- Ru(cymene)(chd) adsorbed on Ru(10-15), chd: 1,3-cyclohexadiene, cymene: p-cymene: optB88-vdW//rev-vdW-DF2 (remark: the same calculation in rev-vdW-DF2 missed its lab check on binding energies) harmonic Gibbs free energy of adsorption at 10 Pa and 200 °C -4.12 eV, harmonic Gibbs free energy of adsorption at 10 Pa and 300 °C -3.81 eV, harmonic Gibbs free energy of adsorption at 10 Pa and 400 °C -3.50 eV
- HN(CH₃)₂/MoSi₂(101̄1) (hexagonal phase, Si termination): r²SCAN+rVV10//rev-vdW-DF2 (remark: the same calculation in rev-vdW-DF2 missed its lab check on binding energies) harmonic Gibbs free energy of adsorption at 10 Pa and 200 °C -0.06 eV, harmonic Gibbs free energy of adsorption at 10 Pa and 300 °C 0.19 eV, harmonic Gibbs free energy of adsorption at 10 Pa and 400 °C 0.45 eV
- AlH₃(N(CH₃)₃)* on Mo(110): optB88-vdW//rev-vdW-DF2 (remark: the same calculation in rev-vdW-DF2 missed its lab check on binding energies; some starts fell apart, so it may be short-lived) harmonic Gibbs free energy of adsorption at 10 Pa and 200 °C -2.09 eV, harmonic Gibbs free energy of adsorption at 10 Pa and 300 °C -1.82 eV, harmonic Gibbs free energy of adsorption at 10 Pa and 400 °C -1.56 eV
- atomic Br adsorbed on Si-terminated C54-TiSi2(111): r²SCAN+rVV10//rev-vdW-DF2 (remark: the same calculation in rev-vdW-DF2 missed its lab check on binding energies) harmonic Gibbs free energy of adsorption at 10 Pa and 200 °C -1.93 eV, harmonic Gibbs free energy of adsorption at 10 Pa and 300 °C -1.73 eV, harmonic Gibbs free energy of adsorption at 10 Pa and 400 °C -1.53 eV